[r²SCAN] a-InGaZnO (In:Ga:Zn = 10:1:1), O atom (bonded to 2 In, 1 Ga and 1 Zn at 1.87 to 2.46 Å), quenched structure 1, no defects (remark: such values missed their lab check; a learned potential made the glass): ¹⁷O quadrupolar coupling constant C_Q = 3.48 MHz, asymmetry η_Q of the quadrupole coupling tensor = 0.49
[one-shot HSE06 on r2SCAN+rVV10 orbitals and geometries] vacuum-separated HfO₂ (110) slab containing 6 cation planes and constructed from the tetragonal structure (space group P42/nmc), atomic oxygen chemisorbed as peroxide, 1 per side in each 26 Å² surface cell, axes of the 3.6 × 3.6 × 5.2 Å cell (remark: not checked against measurements; it may have no barrier to the lower form; only metastable; the k-mesh can miss a band edge): energy from the valence band maximum to the vacuum level (average of both surfaces) = 8.31 eV, EA (average of both surfaces) = 2.50 eV, theoretical E_gap (counting any surface states) = 5.82 eV
[rev-vdW-DF2//r2SCAN+rVV10] OH-terminated a-WO₃ (4.1 OH/nm²) as a model for tungsten native oxide, reaction O-H* + MoO2Cl2 → O-MoO2Cl* + HCl at a full inhibitor layer of ethanol (bound by EtOH + OH* → C2H5O* + H2O; 3.4 per nm²), less one molecule per cell,, surface cell area 1.46 nm² (remark: not checked against measurements; one patch of a glass that a learned potential made): ΔE, separated reactants → adsorbed products = -0.27 eV, reaction energy between isolated reactants and isolated products = 0.12 eV
[LDA] wurtzite Al₀.₆₇Sc₀.₃₃N carrying Ti on the cation sublattice at 2.08% site occupancy and C on the anion sublattice at 2.08% site occupancy, zero stress, one Al₃₁Sc₁₆TiCN₄₇ special quasirandom structure (SQS): c-axis longitudinal acoustic velocity with piezoelectric stiffening = 8.43 km s⁻¹